Calculated properties

| formula | space group | case | method | result |
|---|---|---|---|---|
| rhombohedral Sb2Te3 | R-3m | C on Sb's site | r2SCAN+rVV10 | shortest C–Te bond length, q = +1 2.08 Å; off-center distance of the C dopant, charge state +1 1.39 Å; shortest C–Te bond length, q = 0 2.09 Å; off-center distance of the C dopant, charge state 0 1.41 Å; shortest C–Te bond length, q = -1 2.10 Å; off-center distance of the C dopant, charge state -1 1.50 Å |
| alpha-diarsenic tritelluride | C2/m, No. 12 | C substitutional on As, 4i Wyckoff site, 3 Te neighbours, mean distance 2.67 Å | DD-RSH-CAM | shortest C–Te bond length, q = +1 2.05 Å; off-center distance of the C dopant, charge state +1 0.90 Å; shortest C–Te bond length, q = 0 2.08 Å; off-center distance of the C dopant, charge state 0 0.80 Å |
| tellurium-I | - | C interstitial defect | r2SCAN+rVV10 | shortest C–Te bond length, q = +2 2.06 Å; shortest C–Te bond length, q = +1 2.06 Å; shortest C–Te bond length, q = 0 2.05 Å; shortest C–Te bond length, q = -1 2.05 Å; shortest C–Te bond length, q = -2 2.04 Å |